{"compound": "amorphous InGaZnO4 (cooled at 3 K/ps)", "system": "In atom (bonded to 6 O; 3.93 Å from the defect) at interstitial H (charge +1; as a hydroxyl; nearest metals Ga at 2.3 Å, Ga at 2.4 Å, In at 2.6 Å, Ga at 3.0 Å and Ga at 3.0 Å)", "method": "HSE06 on r2SCAN geometries", "remark": "such values missed their lab check, which had only other elements; a learned potential made the glass", "¹¹⁵In quadrupolar coupling constant C_Q [MHz]": -267}
{"compound": "glassy In2O3", "system": "In atom (neighbours O at 2.13, 2.15, 2.16 and 2.17 Å; H at 1.89 Å; nearest metal In at 3.25 Å; 1.89 Å from the defect) at an O vacancy holding two H (charge 0; as two H on metals; the missing O was bonded to 4 In; nearest metals In at 2.1 Å, In at 2.4 Å, In at 2.7 Å, In at 2.8 Å and In at 3.5 Å)", "method": "LAK on r2SCAN geometries", "remark": "such values missed their lab check, which had only other elements; a learned potential made the glass; includes a lasting rearrangement of the glass", "¹¹⁵In quadrupolar coupling constant C_Q [MHz]": 229, "electric-field-gradient (EFG) asymmetry η": 0.35}
{"compound": "amorphous multicomponent oxide with In, Ga and Zn cations in a mole ratio of 4:2:3", "system": "In atom (with a share of the trapped electrons; neighbours O at 2.15, 2.29 and 2.39 Å; nearest metal Zn at 2.67 Å; 1.36 Å from the defect) at an O vacancy (charge 0; the missing O was bonded to 1 In, 1 Ga and 1 Zn; nearest metals In at 1.4 Å, Zn at 1.9 Å, Zn at 2.7 Å, Ga at 3.1 Å and In at 3.4 Å)", "method": "r2SCAN", "remark": "such values missed their lab check, which had only other elements; a learned potential made the glass", "¹¹⁵In quadrupolar coupling constant C_Q [MHz]": -453, "electric-field-gradient (EFG) asymmetry η": 0.13}
{"compound": "a-InGaO (In:Ga = 1:1)", "system": "In atom (bonded to 7 O; to 6 O without the defect; 2.42 Å from the defect) at interstitial H (charge -1; as a hydroxyl; nearest metals In at 2.4 Å, Ga at 2.5 Å, In at 2.5 Å, In at 2.7 Å and Ga at 3.0 Å)", "method": "HSE06 on r2SCAN geometries", "remark": "such values missed their lab check, which had only other elements; a learned potential made the glass; metals trap two of the electrons, and in HSE06 such forms are almost never as stable as charge +1; includes a lasting rearrangement of the glass", "¹¹⁵In quadrupolar coupling constant C_Q [MHz]": 206}
{"compound": "amorphous multicomponent oxide with In, Ga and Zn cations in a mole ratio of 5:1:6", "system": "In atom (bonded to 5 O at 2.04 to 2.24 Å), undefected host, quenched structure no. 3", "method": "LAK on r2SCAN geometries", "remark": "such values missed their lab check, which had only other elements; a learned potential made the glass", "¹¹⁵In quadrupolar coupling constant C_Q [MHz]": -143}
{"compound": "amorphous In-Ga-Zn oxide (In:Ga:Zn = 2:1:2)", "system": "In atom (bonded to 6 O at 2.12 to 2.35 Å), defect-free, quenched sample 2", "method": "LAK on r2SCAN geometries", "remark": "such values missed their lab check, which had only other elements; a learned potential made the glass", "¹¹⁵In quadrupolar coupling constant C_Q [MHz]": 165}
{"compound": "amorphous multicomponent oxide with In, Ga and Zn cations in a mole ratio of 2:2:1", "system": "In atom (bonded to 5 O at 2.02 to 2.44 Å), undefected host, quenched structure no. 8", "method": "HSE06 on r2SCAN geometries", "remark": "such values missed their lab check, which had only other elements; a learned potential made the glass", "¹¹⁵In quadrupolar coupling constant C_Q [MHz]": -360}
{"compound": "amorphous multicomponent oxide with In, Ga and Zn cations in a mole ratio of 5:1:3", "system": "In atom (bonded to 6 O; to 5 O without the defect; 2.80 Å from the defect) at interstitial H (charge +1; as a hydroxyl; nearest metals Zn at 2.2 Å, Ga at 2.4 Å, In at 2.5 Å, In at 2.8 Å and In at 2.9 Å)", "method": "LAK on r2SCAN geometries", "remark": "such values missed their lab check, which had only other elements; a learned potential made the glass; the sign means little, as η is near 1", "¹¹⁵In quadrupolar coupling constant C_Q [MHz]": 328}
{"compound": "a-InGaO (In:Ga = 3:1)", "system": "In atom (bonded to 6 O; 2.81 Å from the defect) at an O vacancy holding two H (charge 0; as two H on metals; the missing O was bonded to 1 In and 2 Ga; nearest metals Ga at 1.9 Å, Ga at 2.0 Å, In at 2.3 Å, In at 3.2 Å and Ga at 3.2 Å)", "method": "r2SCAN", "remark": "such values missed their lab check, which had only other elements; a learned potential made the glass", "¹¹⁵In quadrupolar coupling constant C_Q [MHz]": -306, "electric-field-gradient (EFG) asymmetry η": 0.02}
{"compound": "amorphous In-Ga-Zn oxide (In:Ga:Zn = 4:1:1)", "system": "In atom (bonded to 5 O; 2.72 Å from the defect) at interstitial H (charge -1; as a hydroxyl; nearest metals In at 2.5 Å, Zn at 2.6 Å, In at 2.7 Å, In at 2.7 Å and In at 3.0 Å)", "method": "HSE06 on r2SCAN geometries", "remark": "such values missed their lab check, which had only other elements; a learned potential made the glass; it may ionize in a larger cell; metals trap two of the electrons, and in HSE06 such forms are almost never as stable as charge +1", "¹¹⁵In quadrupolar coupling constant C_Q [MHz]": -354}
{"compound": "a-InZnO (In:Zn = 5:1)", "system": "In atom (bonded to 6 O; 3.17 Å from the defect) at interstitial H (charge -1; as a hydroxyl; nearest metals In at 2.6 Å, In at 2.7 Å, In at 2.8 Å, In at 2.9 Å and In at 2.9 Å)", "method": "HSE06 on r2SCAN geometries", "remark": "such values missed their lab check, which had only other elements; a learned potential made the glass; it may ionize in a larger cell; metals trap two of the electrons, and in HSE06 such forms are almost never as stable as charge +1; includes a lasting rearrangement of the glass", "¹¹⁵In quadrupolar coupling constant C_Q [MHz]": -251}
{"compound": "amorphous multicomponent oxide with In, Ga and Zn cations in a mole ratio of 10:1:1", "system": "In atom (bonded to 5 O; 3.85 Å from the defect) at an O vacancy holding two H (charge +2; as one H on metal and a hydroxyl; the missing O was bonded to 3 In and 1 Zn; nearest metals In at 1.9 Å, In at 2.3 Å, Zn at 2.6 Å, In at 2.8 Å and In at 3.4 Å)", "method": "HSE06 on r2SCAN geometries", "remark": "such values missed their lab check, which had only other elements; a learned potential made the glass", "¹¹⁵In quadrupolar coupling constant C_Q [MHz]": 188}
{"compound": "amorphous In-Ga-Zn oxide (In:Ga:Zn = 2:1:1)", "system": "In atom (bonded to 5 O; 2.67 Å from the defect) at an O vacancy holding one H (charge +1; as H on metal; the missing O was bonded to 3 In and 1 Zn; nearest metals In at 1.9 Å, In at 2.5 Å, Zn at 2.6 Å, In at 2.7 Å and In at 3.3 Å)", "method": "HSE06 on r2SCAN geometries", "remark": "such values missed their lab check, which had only other elements; a learned potential made the glass; includes a lasting rearrangement of the glass", "¹¹⁵In quadrupolar coupling constant C_Q [MHz]": 267}
{"compound": "a-InZnO (In:Zn = 1:1)", "system": "In atom (bonded to 6 O; 3.07 Å from the defect) at interstitial H (charge +1; as a hydroxyl; nearest metals Zn at 2.4 Å, Zn at 2.6 Å, In at 2.6 Å, In at 2.8 Å and In at 3.0 Å)", "method": "LAK on r2SCAN geometries", "remark": "such values missed their lab check, which had only other elements; a learned potential made the glass", "¹¹⁵In quadrupolar coupling constant C_Q [MHz]": -222}
{"compound": "amorphous multicomponent oxide with In, Ga and Zn cations in a mole ratio of 3:1:1", "system": "In atom (bonded to 5 O; to 6 O without the defect; 2.33 Å from the defect) at an O vacancy (charge +2; the missing O was bonded to 3 In; nearest metals In at 2.1 Å, In at 2.2 Å, In at 2.3 Å, In at 3.2 Å and In at 3.3 Å)", "method": "HSE06 on r2SCAN geometries", "remark": "such values missed their lab check, which had only other elements; a learned potential made the glass", "¹¹⁵In quadrupolar coupling constant C_Q [MHz]": -255}
{"compound": "amorphous multicomponent oxide with In, Ga and Zn cations in a mole ratio of 3:1:2", "system": "In atom (neighbours O at 2.06, 2.12, 2.17, 2.20 and 2.25 Å; nearest metal Zn at 3.04 Å; 2.66 Å from the defect) at interstitial H (charge +1; as a hydroxyl; nearest metals Zn at 2.4 Å, In at 2.7 Å, In at 2.7 Å, In at 2.7 Å and Ga at 3.4 Å)", "method": "r2SCAN", "remark": "such values missed their lab check, which had only other elements; a learned potential made the glass", "¹¹⁵In quadrupolar coupling constant C_Q [MHz]": -299, "electric-field-gradient (EFG) asymmetry η": 0.75}